| Compound | Space group | System | Method | Main component Vzz of the chlorine EFG tensor [10²¹ V/m²] | Chlorine quadrupole asymmetry parameter | Magnitude of the quadrupole coupling constant (QCC) of ³⁵Cl [MHz] | ³⁵Cl NQR frequency [MHz] |
|---|---|---|---|---|---|---|---|
| tin(II) chloride fluoride (SnClF) | #62 | element: Cl | r2SCAN+rVV10 | 9.64 | 0.02 | 19.05 | 9.53 |